Crystal	Space group	Case	Theory	Result
Mg2Sc3Zr	P4/mmm, No. 123	-	PET-MAD-S 1.6 (machine-learned potential)	elastic stiffness c44 45.51 GPa; polycrystalline Poisson's ratio ν (Hill average) 0.304; v_L (polycrystal) 5.095 km s⁻¹; speed of sound (shear waves, polycrystal) 2.705 km s⁻¹; θ_D from the mean sound velocity 312.6 K
InGa3AlP5	Cm, No. 8	(010)-oriented surface, 3.9 Å film	HSE12	computed band-gap energy 2.94 eV